{"formula": "LaGa₂Ge₂", "sg": "I4/mmm", "xc": "DFT-HSE06", "E_f [eV atom⁻¹]": -0.43}
{"formula": "tetragonal BaPbO₃", "case": "(100) in-plane biaxial strain of +1%", "xc": "DFT-HSE06", "calculated smallest direct gap [eV]": 0.378}
{"formula": "Ba₂SrSO₆", "sg": "Fm3̄m", "xc": "BLYP", "remark": "doubtful", "harmonic mean of the directional hole effective masses [m_e]": 2.260}
{"formula": "BaMn2Bi2O", "sg": "P4/mmm", "xc": "DFT-PBEsol", "net magnetization [μ_B/atom]": 0.00}
{"formula": "LiBiO₂", "sg": "C2/c", "xc": "DFT-HSE06", "calculated smallest direct gap [eV]": 2.690}
{"formula": "Sn₂ZrF₈", "sg": "C2/m", "case": "(001) in-plane biaxial strain of -2.4%", "xc": "rVV10", "longest center-to-vertex distance in the Sn coordination polyhedron [Å]": 2.425, "ε_⊥ (normal to the (001) plane) [%]": 3.711}
{"formula": "Ga₃AlP₃Sb", "sg": "R3m", "xc": "DFT-r2SCAN", "harmonic mean of the directional hole effective masses [m_e]": 0.210, "maximum zone-centre vibrational frequency of the computational cell [cm^-1]": 405.8}
{"formula": "SrPdNiZn", "sg": "R3m", "xc": "BEEF-vdW", "E_f [eV atom⁻¹]": -0.34}